Crystal & System & Theory & Forming H-H bond distance [Å] & Forming-bond H-H bond order (Mayer) \\
\hline
TS of the protolysis GeH$_{2}$F$_{2}$(g) + HF(g) → GeHF$_{3}$(g) + H$_{2}$(g) & on the singlet potential energy surface & ωB97X-D3(BJ) & 0.96 & 0.47 \\